DFT results

Task: estimate the GGA-PBEsol result for cubic GaInCa2 (space group Fm-3m).
Answer: bulk modulus 40 GPa

Task: estimate the r²SCAN+rVV10 result for tetragonal K5O2Br3 (space group P4/mbm).
Answer: bulk modulus 18 GPa

Task: estimate the r²SCAN result for rhombohedral Ce3La9N13 (space group R3).
Answer: bulk modulus 106 GPa

Task: estimate the r²SCAN+rVV10 result for rhombohedral PrRbS2 (space group R-3m).
Answer: bulk modulus 44 GPa